Computed values

Compound & Case & Functional & Remark & Result \\
\hline
free-standing Hf0.5Zr0.5O2 slab (parent phase: polar orthorhombic Pca21, orientation: (100), cation layers: 3) & polar axis along c, alternating Hf and Zr planes, clean surfaces labeled by the as-cut polarization & r2SCAN+rVV10 & this method missed its lab check; the film left that phase as it relaxed, and what it became depends on the search & change from the bulk in the spacing between cation layers 1 and 2 (counted from the polarization's positive face) 2.4 %; change from the bulk in the spacing between cation layers 2 and 3 (counted from the polarization's positive face) 2.9 % \\
an adlayer of cod on Ru(0001) & 1.59 nm² cell, cod: 1,5-cyclooctadiene & rev-vdW-DF2 & not checked against measurements; lies above a mixture of thinner and denser layers in rev-vdW-DF2 & mean adsorption energy per adsorbate (negative if bound) (2.5 per nm²) -1.80 eV \\